Computed values

the gas-phase reaction GeH3(NH2) → GeH2 + NH3 was studied in PBE0-D3(BJ) (remark: not checked against measurements), where its reaction enthalpy at 298 K equals 148.9 kJ/mol and its reaction entropy at 298 K and 1 bar equals 137 J/(mol K). the gas-phase reaction Mo(N(CH3)2)4 → Mo(N(CH3)2)3(CH3N) + CH3 was studied in r²SCAN-D4//PBE0-D3(BJ) (remark: not checked against measurements), where its reaction enthalpy at 298 K equals 140.1 kJ/mol. the gas-phase reaction MoCl5 + cyclo[OSiH2OSiH2OSiH2] → Mo(OSiH2OSiH2OSiH2Cl)Cl4 (second reactant: a molecular model of a siloxane ring of three Si; surface modeled: silica) was studied in PW6B95-D3(BJ)//ωB97X-D3(BJ) (remark: not checked against measurements; the new group bends back onto the metal, which a surface may not allow; the bond is only partly broken in the product), where its reaction enthalpy at 298 K equals -51.0 kJ/mol. Within r²SCAN-D4//ωB97X-D3(BJ), the gas-phase reaction Al(CH3CH(CH3)O)(CH3)2 + SiH(NH2)3 → AlH(CH3CH(CH3)O)(CH3) + Si(CH3)(NH2)3 (second reactant: a molecular model of a hydride on nitride; surface modeled: silicon nitride) (remark: not checked against measurements; the pair has a much lower bound form, so the molecule may stay on the site instead) is found to have a reaction enthalpy at 298 K of -2.8 kJ/mol. Within r²SCAN-D4//PBE0-D3(BJ), the gas-phase reaction Ti(CH3CH(CH3)O)4 → Ti(CH3CH(CH3)O)3(CH3) + CH3CHO (remark: not checked against measurements) is found to have a reaction enthalpy at 298 K of 195.3 kJ/mol. the gas-phase reaction AlH2(tBu) → AlH + isobutane was studied in PBE0-D3(BJ) (remark: not checked against measurements), where its reaction enthalpy at 298 K equals 93.4 kJ/mol and its reaction entropy at 298 K and 1 bar equals 119 J/(mol K). the gas-phase reaction Se(iPr)2 → SeH(iPr) + propene was studied in r²SCAN-D4//PBE0-D3(BJ) (remark: not checked against measurements), where its reaction enthalpy at 298 K equals 90.3 kJ/mol. the gas-phase reaction TeH(nPr) → TeH2 + propene was studied in PBE0-D3(BJ) (remark: not checked against measurements), where its reaction enthalpy at 298 K equals 94.5 kJ/mol and its reaction entropy at 298 K and 1 bar equals 151 J/(mol K). Within ωB97M-V//PBE0-D3(BJ), the gas-phase reaction Sn(vinyl)Cl3 → SnHCl3 + C2H2 (remark: not checked against measurements) is found to have a reaction enthalpy at 298 K of 171.6 kJ/mol, a Gibbs energy of reaction at 298 K and 1 bar of 131 kJ/mol, a Gibbs energy of reaction at 500 K and 1 bar of 102 kJ/mol and a Gibbs energy of reaction at 700 K and 1 bar of 72 kJ/mol. Within PBE0-D3(BJ)//ωB97X-D3(BJ), the gas-phase conversion of AlH(CH3)2 to AlH(HCOO)(CH3) via protonolysis by HCOOH with release of CH4 is found to have a reaction enthalpy at 298 K of -205.0 kJ/mol. Within RPBE//PBE0-D3(BJ), the gas-phase reaction Cu(acac)2 → Cu(acac)(CH3) + CH3C(O)CHCO (acac: acetylacetonate) (remark: not checked against measurements) is found to have a reaction enthalpy at 298 K of 177.0 kJ/mol. the gas-phase reaction RuH2(CO)4 → Ru(CO)4 + H2 was studied in r²SCAN-D4//PBE0-D3(BJ) (remark: not checked against measurements), where its reaction enthalpy at 298 K equals 104.4 kJ/mol.